[a hydrogen-like model (on r2SCAN's band mass)] hexagonal OSiSr3 (P63/m, No. 176), F_O center (remark: a hydrogen-like estimate): HSE06 depth of the F donor level below the CBM = 0.01 eV, HSE06 energy separation between the deepest defect level and the nearest band edge = 0.01 eV
[the study of a defect in HSE06 (with r2SCAN+rVV10's lattice and size correction)] Mg2GeO4 (Imma), F on O's site: HSE06 depth of the F donor level below the CBM = 1.13 eV, defect acceptor charge transition level (CTL) relative to EV from the HSE06 hybrid functional = 3.92 eV, HSE06 energy separation between the deepest defect level and the nearest band edge = 1.13 eV
[the study of a defect in HSE06 (with r2SCAN+rVV10's lattice and size correction)] monoclinic bismuth aluminum sulfide (BiAlS3) (Cm, No. 8), F_S center: HSE06 depth of the F donor level below the CBM = 0.92 eV, defect acceptor charge transition level (CTL) relative to EV from the HSE06 hybrid functional = 1.79 eV, HSE06 energy separation between the deepest defect level and the nearest band edge = 0.92 eV
[the study of a defect in HSE06 (with r2SCAN+rVV10's lattice and size correction)] Tb2Ge2O7 (Fd-3m), F on O's site (remark: 4f levels left out): HSE06 depth of the F donor level below the CBM = 0.14 eV, defect acceptor charge transition level (CTL) relative to EV from the HSE06 hybrid functional = 5.01 eV, HSE06 energy separation between the deepest defect level and the nearest band edge = 0.14 eV